First-principles data

Within LAK ΔSCF on r2SCAN geometries, an O atom (bonded to 3 Al at 1.72 to 1.82 Å; 2.4 Å from the defect's centre; 3.5 Å into the amorphous Al2O3 from the electrode's outer plane) at an O vacancy (3.9 Å into the amorphous Al2O3 from the electrode's outer plane) in a stack of amorphous Al2O3 between Mo(110) electrodes with 6.2 more O per nm² (remark: atoms' shifts narrowly missed their lab check; one small model of the interface; the stack has a lower, rebuilt form; includes a wider rearrangement of the stack) is found to have a change in the same atom's O 1s binding energy on introducing the defect of 0.97 eV. the polar orthorhombic Pca2_1 phase of HfO2 with 12.5% of its cations replaced by Y clustered on neighbouring sites and 3.12% of its O sites vacant for charge compensation (zero stress, Hf28Y4O62 supercell, single domain, axis 1 ∥ long axis, axis 3 ∥ P (fluorite reference)) was studied in DFT-HSE06 (remark: not checked against measurements), where its elastic stiffness C44 equals 77 GPa, its elastic stiffness C55 equals 59 GPa and its elastic stiffness C66 equals 99 GPa.